When Hf4Rh7Ge6 (space group Im-3m) is calculated with r²SCAN, the interband ε2 (0.5 eV) is 4.7, the interband ε2 (0.75 eV) is 18, the interband ε2 (1 eV) is 28, the interband ε2 (1.25 eV) is 21, the interband ε2 (1.5 eV) is 18 and the interband ε2 (2 eV) is 29.

When V3GeC (space group Cmcm) is calculated with r²SCAN (remark: metallic, and in good metals electrons carry most of the heat), the electronic thermal conductivity by Wiedemann Franz at 300 K is 14 W/(m K), the bulk over shear modulus is 2.02, the longitudinal sound speed is 7.29 km/s, the transverse sound speed is 3.98 km/s, the mean sound speed is 4.44 km/s, the Debye temperature is 579 K and the minimum lattice thermal conductivity is 1.6 W/(m K).

We ran r²SCAN on Li$_{2}$MnNpO$_{6}$ (lithium manganese neptunium oxide) (space group R3, #146) and found that its formation energy is -2.49 eV per atom.

We ran r²SCAN on intermetallic VFe$_{3}$Pt$_{4}$ (space group Pmma, #51) and found that its nearest neighbours (Fe–Pt) is 2.66 Å and its nearest neighbours (V–Pt) is 2.68 Å.